KNaSn2Cl6 (R3)
functional: DFT (PBEsol)
theoretical widest DOS gap near the Fermi level EF: 2.519 eV
theoretical E_LUMO − E_HOMO: 2.519 eV

ordered Hf0.5Zr0.5Au5Ag2 (Cmmm)
functional: SevenNet-l3i5 (machine-learned potential)
V/N: 18 Å3/atom

MgSc3In2 (P4/mmm), (110) facet, 7.5 Å film
functional: r2SCAN meta-GGA
avg. NN distance rNN: 3.028 Å
slab thickness d between the centres of the outermost atoms: 5.421 Å
shortest interatomic distance: 2.961 Å

Sr2AlO4 (I4/mmm), (001) surface, 18.7 Å film
functional: r2SCAN meta-GGA
avg. NN distance rNN: 2.090 Å
slab thickness d between the centres of the outermost atoms: 16.37 Å
shortest interatomic distance: 1.893 Å

Ag2ZnGeSe4 (C2)
functional: DFT (PBEsol)
remark: doubtful: the gap is so narrow that the bands may be crossed or inverted
theoretical energy band gap: 0.1 eV

MoRh3Al2 (P4/mmm), (110) facet, 4.0 Å film
functional: HSE06 hybrid DFT
remark: doubtful
electronic DOS in a window of about ±0.2 eV centered on the Fermi energy: 0.663 states/eV per atom

RuPtNi2Al2 (P4mm), (110) facet, 5.9 Å film
functional: PET-OMat-S (machine-learned potential)
surface energy: 1.8 J/m²

Cs3KCl4 (Cmmm), neutral K vacancy, 32-atom cell
functional: DSH
remark: doubtful: the run may have ended in a false, metastable or unconverged electronic or spin state
theoretical widest DOS gap near the Fermi level EF: 7.437 eV
theoretical E_LUMO − E_HOMO: 0.000 eV
largest on-site spin moment: 0.182 Bohr magnetons

ordered Ga0.5Al0.5As0.5Sb0.5 (Pmm2), (100) facet, 10.5 Å film
functional: HISS
ionization potential (IP): 5.3 eV

Co2AlSi (P4/mmm), (110) facet, 7.6 Å film
functional: SCAN+rVV10
WF: 5.1 eV

HfZr2N (R-3m), (11-20) facet, 4.8 Å film
functional: PET-OMat-S (machine-learned potential)
surface energy: 1.8 J/m²

Fe4PtNi3 (P4/mmm), Zn substituting for Ni (site 1 of 3), 1 in 12
functional: r²SCAN+rVV10
electronic DOS in a window of about ±0.4 eV centered on the Fermi energy: 0.614 states/eV per atom
electron spin polarization in an energy window around EF: -54.50 %
cell spin magnetic moment: 55.44 Bohr magnetons
largest on-site spin moment: 3.020 Bohr magnetons

Ba2PtAuAl4, (010)-oriented film, about 8 Å thick (on the ordered crystal's own axes), with In for the outermost Al
functional: DFT (PBEsol)
theoretical energy band gap: 0.0 eV

ZnGaAsS (R3m), (11-20) facet, 13.7 Å film
functional: r2SCAN meta-GGA
surface energy: 0.6 J/m²

Cd2InVAs4 (I-4), Mo substituting for vanadium, 1 in 4
functional: DFT (PBEsol)
substitution energy E_sub: 0.7 eV

Zr6PdSe2 (P-62m), (10-10) facet, 12.9 Å film
functional: r2SCAN meta-GGA
electronic DOS in a window of about ±0.2 eV centered on the Fermi energy: 0.920 states/eV per atom